DFT results

Task: estimate the r²SCAN+rVV10 result for Cu2Ti in Cmcm, No. 63.
Answer: N(E) within ~0.2 eV of E_F 0.521 states/eV per atom

Task: estimate the PBEsol result for the CN4Zr5(100) surface in C2/m, No. 12 (14.0-Å-thick slab).
Answer: N(E) within ~0.2 eV of E_F 0.322 states/eV per atom

Task: estimate the vdW-DF-cx result for CoAl in R-3m.
Answer: N(E) within ~0.2 eV of E_F 0.913 states/eV per atom, mean Fermi speed 3.453 10⁵ m/s, DOS spin polarization near E_F -23.22 % and maximum local spin moment 0.617 μB

Task: estimate the SCAN result for a (001) thin film of Ge2Hf (thickness ≈ 9 Å).
Answer: N(E) within ~0.2 eV of E_F 0.335 states/eV per atom

Task: estimate the PBEsol result for Ge2Ru in Fm-3m, No. 225.
Answer: N(E) within ~0.2 eV of E_F 0.801 states/eV per atom and mean Fermi speed 4.591 10⁵ m/s

Q: What does PBE give for the (311) surface of delta′-LiAl3 in Pm-3m (12.1 Å film)?
A: The N(E) within ~0.2 eV of E_F is 0.364 states/eV per atom.

Task: estimate the PBE result for Cu3InO2 in R-3m, No. 166.
Answer: N(E) within ~0.2 eV of E_F 0.079 states/eV per atom

Task: estimate the LDA result for the oP10-B4Cr(010) surface (10.9-Å-thick slab).
Answer: N(E) within ~0.2 eV of E_F 0.309 states/eV per atom

Q: What does PBEsol give for the CN2Ti3(010) surface in C2/c, No. 15 (13.5-Å-thick slab)?
A: The N(E) within ~0.2 eV of E_F is 0.358 states/eV per atom.

Task: estimate the RPBE result for the AuNiSn2(10-10) surface in P-3m1, No. 164 (10.8-Å-thick slab).
Answer: N(E) within ~0.2 eV of E_F 0.603 states/eV per atom

Q: What does r²SCAN give for the CNNb4(010) surface in P21/m, No. 11 (4.7-Å-thick slab)?
A: The N(E) within ~0.2 eV of E_F is 0.651 states/eV per atom.

Task: estimate the PW91 result for the C2NbTa(11-20) surface in P-6m2, No. 187 (4.7-Å-thick slab).
Answer: N(E) within ~0.2 eV of E_F 0.809 states/eV per atom

Task: estimate the PBEsol result for the N2TaV(100) surface in Imm2, No. 44 (7.2-Å-thick slab).
Answer: N(E) within ~0.2 eV of E_F 0.695 states/eV per atom

Q: What does PBEsol give for the (11-20) surface of NiPt in R-3m (8.0 Å film)?
A: The N(E) within ~0.2 eV of E_F is 1.651 states/eV per atom, the DOS spin polarization near E_F is -58.49 % and the maximum local spin moment is 0.923 μB.

Q: What does LDA give for the Al2AuCu(100) surface in P21/m, No. 11 (12.4-Å-thick slab) (remark: doubtful: the k-mesh, or the interpolation on it, may be too coarse)?
A: The N(E) within ~0.2 eV of E_F is 0.256 states/eV per atom.

Q: What does LDA give for the HfMoN2(100) surface in Pnnm, No. 58 (7.5-Å-thick slab)?
A: The N(E) within ~0.2 eV of E_F is 0.700 states/eV per atom.